DFT results

gas-phase dissociative electron attachment e⁻ + BF3(PMe3) → BF3⁻ + PMe3 by ωB97M-V//ωB97X-D3(BJ) (remark: not checked against measurements) → thermochemical threshold energy at 0 K 1.23 eV
reaction Ni(CO)3(N2)(g) + e⁻ → Ni(CO)3⁻(g) + N2(g) by B2GP-PLYP-D3(BJ)//ωB97X-D3(BJ) (remark: not checked against measurements; spin-contaminated) → thermochemical threshold energy at 0 K -0.18 eV
gas-phase ion-pair dissociation e⁻ + H2Se → SeH⁺ + H⁻ + e⁻ by CCSD(T)//ωB97X-D3(BJ) (remark: not checked against measurements) → thermochemical threshold energy at 0 K 12.32 eV
gas-phase ion-pair formation e⁻ + Cu(NH2)(acac) → Cu(acac)⁺ + NH2⁻ + e⁻, acac: acetylacetonato by ωB97M-V//ωB97X-D3(BJ) (remark: not checked against measurements) → thermochemical threshold energy at 0 K 9.41 eV
the gas-phase dissociative ionization e⁻ + Cu(OH) → Cu⁺ + OH + 2 e⁻ by r2SCAN-D4//ωB97X-D3(BJ) (remark: not checked against measurements) → thermochemical threshold energy at 0 K 11.43 eV
gas-phase dissociative electron attachment e⁻ + Ti(OMe)4 → Ti(OMe)3⁻ + OCH3 by PBE0-D3(BJ)//ωB97X-D3(BJ) (remark: not checked against measurements) → thermochemical threshold energy at 0 K 3.90 eV
the gas-phase dissociative ionization e⁻ + IrCl3(OH) → IrCl3⁺ + OH + 2 e⁻ by ωB97M-V//ωB97X-D3(BJ) (remark: not checked against measurements; a ground state's spin is unsure) → thermochemical threshold energy at 0 K 11.97 eV
the gas-phase dissociative electron attachment e⁻ + P(iPr)Cl2 → PCl2⁻ + iPr by ωB97M-V//ωB97X-D3(BJ) (remark: not checked against measurements) → thermochemical threshold energy at 0 K 1.21 eV